Calculations on a Ga vacancy near the interface between Al<sub>2</sub>O<sub>3</sub> and In<sub>0.5</sub>Ga<sub>0.5</sub>As(110) (1.0 Å into the In0.5Ga0.5As from interface 1, the upper (110) face of In0.5Ga0.5As against Al2O3, at a site bonded to 3 As + 1 O) with HSE (remark: one site in one model; one charge is only metastable; includes a wider rearrangement of the stack; the carrier is trapped on other atoms nearby; not converged with the cell's size; this method missed its lab check; includes rebonding) yield a vertical level above valence band of In0.5Ga0.5As (charge -2 to -1) of 0.31 eV, a relaxation energy after the vertical transition (charge -2 to -1) of 0.83 eV and a mass-weighted displacement ΔQ between the charge states (-1/-2) of 22.1 amu^½ Å.
Calculations on V_In near the interface of coherently strained In<sub>0.5</sub>Ga<sub>0.5</sub>As on InP(001) (3.7 Å into the InP from interface 1, at a site bonded to 4 P) with HSE (remark: one site in one model; one charge is only metastable; the defect moves or rebonds away from this site; not converged with the cell's size; this method missed its lab check) yield a vertical level above valence band of In0.5Ga0.5As (charge 0 to -1) of 0.91 eV, a relaxation energy after the vertical transition (charge 0 to -1) of 0.19 eV, a vertical level above valence band of In0.5Ga0.5As (charge -1 to 0) of 0.50 eV, a relaxation energy after the vertical transition (charge -1 to 0) of 0.21 eV and a mass-weighted displacement ΔQ between the charge states (0/-1) of 3.6 amu^½ Å.